Simulation summary

- monoclinic SnTiS₂Te₂ [C2, monoclinic]: HSE avg. NN distance at the Ti site (2 neighbors) 2.253 Å